Computed values

1. Ni2Si (Pnma, #62), P bound to the Ni vacancy, P–vacancy complex on the most favourable inequivalent Ni site, 8-fold Ni coordination, with one Si displaced from its own site into an Ni site, with vacancy formation, P drawn from PH3 giving off H2, Ni reservoir the pure element: PBEsol on rescaled r2SCAN geometries (remark: not checked against measurements) E_sol (no ZPE) 1.77 eV, solution energy including r2SCAN zero-point energy 1.60 eV
2. Ta2C (P-3m1, #164), Ca-on-Ta substitution, Δμi ≤ 0 and vacancy E_f ≥ 0 as the only bounds on the rich limits, no limits from other compounds: optB86b-vdW on r2SCAN geometries (remark: not checked against measurements) solution energy of Ca under Ta-rich conditions, relative to bulk Ca 3.31 eV, solution energy of Ca under C-rich conditions, relative to bulk Ca 2.32 eV
3. In atom inserted into amorphous TiB2, inserted into the largest voids, then relaxed, average over sites: r2SCAN (remark: not checked against measurements; a learned potential made the glass; an estimate, as the glass settled further at some sites; the glass settled further at some sites) E_sol (ref. bulk In) 1.47 eV
4. an extra Mn atom in fluorosilicate glass (SiOF) with 7% F, charge 0, mean over cells' lowest sites: HSE06 on r2SCAN geometries (remark: not checked against measurements; the glass is a bond-switching model) solution energy relative to a free Mn atom -0.73 eV
5. PtAl2 (Fm-3m), I trapped at a vacancy of Al, I next to 4 Pt and 6 Al, including the vacancy's formation, I taken from I2 gas, removed Al referred to the pure element: r2SCAN (remark: not checked against measurements) E_sol (no ZPE) 3.11 eV, E_sol (with ZPE) 3.13 eV
6. ScAl (Pm-3m, #221), Si-on-Sc substitution: optB86b-vdW on r2SCAN geometries (remark: not checked against measurements; may not be converged with the cell's size) solution energy of Si relative to bulk Si and bulk Sc 1.40 eV
7. Ni3Si (Pm-3m), interstitial P, most stable site, P taken from P2 gas: RPBE on rescaled r2SCAN geometries (remark: not checked against measurements; the small cell strains the interstitial, raising its energy) E_sol (no ZPE) 1.78 eV, solution energy including r2SCAN zero-point energy 1.84 eV
8. non-crystalline MgAl2O4, one N2 molecule, most favorable site in one cell, center to nearest glass atom 2.23 Å before insertion, shortest contact after insertion 2.39 Å for N–O: rev-vdW-DF2 on r2SCAN+rVV10 geometries (remark: not checked against measurements; a learned potential made the glass; bonds of the glass change) dissolution energy (referenced to the free gas, negative if favorable) 2.01 eV